First-principles data

When Cu3SbSe4 (I-42m) is calculated with DFT (PBEsol), the density of states within about 0.4 eV of the Fermi level is 0.385 states/eV per atom.